DFT results

clean W(110) surface, surface W atom (bonded to 10 W, and to O of the adsorbate; level with the adsorbate-free surface's top heavy atom; one of 3 alike) beside the adsorbed product of the step MoO2Cl2 → MoOCl2* + O*, surface coverage 0.88 nm⁻² by RPBE ΔSCF on r2SCAN+rVV10 geometries (remark: its lab check passed, but had no case like this; the product may have lower forms) → core-level W 4f7/2 binding energy (from the Fermi level, calibrated to one measured line) 31.42 eV, core-level W 4f7/2 binding-energy shift (relative to the substrate's own line) 0.03 eV
Ru(0001)-(2×2) with 0.25 ML of O in hcp sites, W atom (bonded to 6 C, and to 3 Ru of the surface) of intact adsorbed W(CO)6, surface coverage 0.99 nm⁻² by PBEsol ΔSCF on r2SCAN+rVV10 geometries (remark: its lab check passed, but had no case like this; its calibration, in a metal, may not carry over; at best metastable, as a reacted form is lower; less sure for a transition metal in a compound) → core-level W 4f7/2 binding energy (from the Fermi level, calibrated to one measured line) 31.33 eV
bare TiSi2 (001) substrate (C54 phase), W atom (bonded to 6 F, and to 2 Si and Ti of the surface) of intact adsorbed WF6, surface coverage 0.64 nm⁻² by r2SCAN ΔSCF on r2SCAN+rVV10 geometries (remark: its lab check passed, but had no case like this; the thin slab distorts; the surface is metastable, as it has a lower form; its calibration, in a metal, may not carry over; at best metastable, as a reacted form is lower; less sure for a transition metal in a compound) → core-level W 4f7/2 binding energy (from the Fermi level, calibrated to one measured line) 33.27 eV
amorphous HfO2 between W(110) electrodes with 6.2 more O per nm², W atom (bonded to 1 O at 2.10 Å and 9 W at 2.57 to 3.15 Å; in the electrode's outer plane) in a stack by PBEsol ΔSCF on r2SCAN geometries (remark: atoms' shifts narrowly missed their lab check; one small model of the interface; the stack has a lower, rebuilt form) → core-level W 4f7/2 binding energy (from the Fermi level, calibrated to one measured line) 30.87 eV, core-level W 4f binding-energy shift (relative to the mean line inside the electrode) -0.26 eV, initial-state part of the W 4f shift (relative to the mean line inside the electrode) -0.20 eV, final-state (screening) part of the W 4f shift (relative to the mean line inside the electrode) -0.06 eV
silanol-terminated SiO2 (α-cristobalite, (101) face) with 4.9 single ≡Si–OH sites per nm², W atom (in F5W; bonded to 5 F, and to O of the surface) of the adsorbed product of the step O-H* + WF6 → O-WF5* + HF, surface coverage 0.61 nm⁻² by r2SCAN ΔSCF on r2SCAN+rVV10 geometries (remark: its lab check passed, but had no case like this; its calibration, in a metal, may not carry over; the product may have lower forms; less sure, as electrons probably drifted into a level that the hole pulls down; functionals disagree widely; less sure for a transition metal in a compound) → core-level W 4f7/2 binding energy (from the vacuum level of the adsorbate-free surface, calibrated to one measured line) 44.11 eV
NH2/NH-terminated a-Si3N4 (4.3 NH2 nm⁻², 4.3 NH nm⁻²), W atom (in C6O6W; bonded to 6 C) of reacted W(CO)6 (inserted into a surface Si-N bond), surface coverage 0.86 nm⁻² by PBEsol ΔSCF on r2SCAN+rVV10 geometries (remark: its lab check passed, but had no case like this; one small patch, and a learned potential made the glass; the surface is metastable, as it has a lower form; its calibration, in a metal, may not carry over; other products may be lower; less sure for a transition metal in a compound) → core-level W 4f7/2 binding energy (from the vacuum level of the adsorbate-free surface, calibrated to one measured line) 34.93 eV
gaseous dichlorodioxotungsten (WO2Cl2), W atom (bonded to 2 O and 2 Cl), free molecule by HSE06 ΔSCF on r2SCAN+rVV10 geometries (remark: its lab check passed, but lacked some of these elements; its calibration, in a metal, may not carry over; less sure for a transition metal in a compound) → core-level W 4f7/2 binding energy (from the vacuum level, calibrated to one measured line) 42.83 eV
W(110)/a-Al2O3/W(110) MIM structure with 6.2 added oxygen atoms per nm², W atom (bonded to 3 O at 2.05 to 2.38 Å and 8 W at 2.63 to 3.29 Å; in the electrode's outer plane) in a stack by LAK ΔSCF on r2SCAN geometries (remark: atoms' shifts narrowly missed their lab check; one small model of the interface; the stack has a lower, rebuilt form) → core-level W 4f7/2 binding energy (from the Fermi level, calibrated to one measured line) 31.73 eV, core-level W 4f binding-energy shift (relative to the mean line inside the electrode) 0.54 eV
W(110)/a-SiO2/W(110) MIM structure with 1.8 added oxygen atoms per nm², W atom (bonded to 10 W at 2.59 to 3.21 Å; in the electrode's outer plane) in a stack by LAK ΔSCF on r2SCAN geometries (remark: atoms' shifts narrowly missed their lab check; one small model of the interface; the stack has a lower, rebuilt form) → core-level W 4f7/2 binding energy (from the Fermi level, calibrated to one measured line) 30.69 eV, core-level W 4f binding-energy shift (relative to the mean line inside the electrode) -0.49 eV
OH-terminated amorphous InGaZnO4 (6.9 OH nm⁻²), W atom (in F5W; bonded to 5 F, and to 2 O of the surface) of the adsorbed product of the step O-H* + WF6 → O-WF5* + HF, surface coverage 0.86 nm⁻² by HSE06 ΔSCF on r2SCAN+rVV10 geometries (remark: its lab check passed, but had no case like this; one small patch, and a learned potential made the glass; the surface is metastable, as it has a lower form; its calibration, in a metal, may not carry over; the product may have lower forms; less sure, as electrons probably drifted into a level that the hole pulls down; functionals disagree widely; less sure for a transition metal in a compound) → core-level W 4f7/2 binding energy (from the vacuum level of the adsorbate-free surface, calibrated to one measured line) 42.79 eV
clean (010) face of orthorhombic NiSi (Pnma, shortest axis b), W atom (bonded to 6 C) of intact adsorbed W(CO)6, surface coverage 0.89 nm⁻² by PBEsol ΔSCF on r2SCAN+rVV10 geometries (remark: its lab check passed, but had no case like this; the thin slab distorts; the surface is metastable, as it has a lower form; its calibration, in a metal, may not carry over; a bond of the surface opens; less sure for a transition metal in a compound) → core-level W 4f7/2 binding energy (from the Fermi level, calibrated to one measured line) 31.20 eV
bare RuAl (110) substrate, W atom (in Cl3OW; bonded to O and 3 Cl, and to 2 Ru and Al of the surface) of reacted WOCl4 (split into Cl3OW (on Al and Ru) and Cl (on Al and Ru)), surface coverage 1.00 nm⁻² by PBEsol ΔSCF on r2SCAN+rVV10 geometries (remark: its lab check passed, but had no case like this; its calibration, in a metal, may not carry over; other products may be lower; less sure for a transition metal in a compound) → core-level W 4f7/2 binding energy (from the Fermi level, calibrated to one measured line) 32.81 eV
clean Ir(111) surface, W atom (in Cl3OW; bonded to O and 3 Cl, and to 2 Ir of the surface) of reacted WOCl4 (split into Cl3OW (on Ir) and Cl (on Ir)), surface coverage 0.98 nm⁻² by r2SCAN ΔSCF on r2SCAN+rVV10 geometries (remark: its lab check passed, but had no case like this; its calibration, in a metal, may not carry over; other products may be lower; less sure for a transition metal in a compound) → core-level W 4f7/2 binding energy (from the Fermi level, calibrated to one measured line) 33.01 eV
clean Mo(110) surface, W atom (bonded to 6 C, and to Mo of the surface) of intact adsorbed W(CO)6, surface coverage 0.89 nm⁻² by PBEsol ΔSCF on r2SCAN+rVV10 geometries (remark: its lab check passed, but had no case like this; partly dissociated, with a bond stretched by over 18%; its calibration, in a metal, may not carry over; less sure for a transition metal in a compound) → core-level W 4f7/2 binding energy (from the Fermi level, calibrated to one measured line) 31.44 eV